First-principles data

zinc-blende GaAs (F-43m), Zn on Ga's site next to interstitial H, charge 0, C3v symmetry, local vibrational mode: the highest of 2, mainly a stretch of As-H by HSE06 at r2SCAN's lattice (remark: rough, as the stretch pulls hard on its neighbours) -> harmonic wavenumber for a supercell of 64 lattice sites with single-k-point sampling 2264 1/cm
H-terminated diamond(111) (one H per surface C atom), band of the C-H stretch of CH bonded to three C (16 modes per cell), in-plane cell area of 0.9 nm² by GGA-PBEsol -> intensity-weighted band centre (harmonic) 2877 1/cm
wurtzite GaN, beryllium–fluorine defect pair (Be_Ga–F_N), charge -1, C1 but nearly Cs symmetry, local vibrational mode: the 2nd highest of 4, in a phonon gap by HSE06 at r2SCAN's lattice (remark: its lab check passed, but had no case like this) -> harmonic frequency 479 1/cm
p(2×2)-O on Ir(111) at a quarter monolayer in fcc hollows, band of the skeletal bend at CH bonded to two C and Ir (the 2nd highest in wavenumber of 4 such; one mode per cell) at the reacting site after the step RuCp2 → Ru(C5H5)* + C5H5*, in-plane cell area of 1.0 nm² by GGA-PBEsol (remark: such values missed their lab check in r2SCAN+rVV10; the product may have lower forms) -> harmonic vibrational frequency 632 1/cm
AlN(10-10) with all Al on-top sites singly occupied by NH2 and all N on-top sites by H, band of the N-C stretch of CH3 bonded to N (mixed with the N-C stretch of CH2 bonded to C and N; C-C stretch of CH3 bonded to C; the highest in wavenumber of 3 such; one mode per cell) at the reacting site after the step N-H* + Hf(NEtMe)4 → N-Hf(NEtMe)3* + HNEtMe, in-plane cell area of 0.9 nm² by rev-vdW-DF2 (remark: the product may have lower forms) -> harmonic vibrational frequency 1114 1/cm
α-cristobalite SiO2(101) with 4.9 single silanols per nm², band of the bend of OH bonded to Si (mixed with the bend of OH bonded to B; one mode per cell) at the reacting site after the step B-O-H* + Hf(NMe2)4 → B-O-Hf(NMe2)3* + HNMe2 (earlier: BCl3 binds at O-H and loses Cl as HCl, then H2O replaces the grafted group's Cl with OH, releasing HCl (twice)), 1.6 nm² cell by rev-vdW-DF2 (remark: such values missed their lab check in r2SCAN+rVV10; the product may have lower forms) -> harmonic vibrational frequency 1061 1/cm
β-Si3N4(0001) with NH2 and NH coverages of 6.0 and 6.0 nm⁻², band of the Hf-N stretch of N bonded to two C and Hf (mixed with the skeletal bend at N bonded to two C and Hf; one mode per cell) at the reacting site after the step N-Hf(NH2)(NMe2)2* + NH3 → N-Hf(NH2)2(NMe2)* + HNMe2 (earlier: Hf(NMe2)4 binds at N-H and loses NMe2 as HNMe2, then NH3 replaces the grafted group's NMe2 with NH2, releasing HNMe2), in-plane cell area of 1.5 nm² by rev-vdW-DF2 (remark: such values missed their lab check in r2SCAN+rVV10; the product may have lower forms; less sure, as it couples to atoms that were held) -> harmonic vibrational frequency 511 1/cm
cubic GaP, silicon–vacancy defect pair (Si_Ga–V_Ga), charge -2, Cs symmetry, local vibrational mode: the highest of 4, mainly a stretch of P-Si by HSE06 at r2SCAN's lattice -> harmonic wavenumber for a supercell of 64 lattice sites with single-k-point sampling 494 1/cm